First-principles data

Formula  Symmetry  System  Method  AMSET thermopower at 600 K for 10¹⁹ cm⁻³ hole doping [μV/K]  AMSET power factor S²σ at optimal hole doping at 600 K [μW/(cm K²)]  (S²σ)_max for hole doping along the highest-PF axis (AMSET, T = 600 K) [μW/(cm K²)]  p-type power factor anisotropy at 600 K (AMSET, best-axis peak over worst-axis value at the same doping)  Peak p-type ZT at 600 K with an assumed lattice thermal conductivity
KTlBi₂Te₄  R3̄m  temperature: 600, bands: hse06, carriers: holes, doping: 19  AMSET without the carriers' screening of phonons (r2SCAN's bands fitted to HSE06's, with spin-orbit coupling)  51  3.6  5.3  45.8  0.19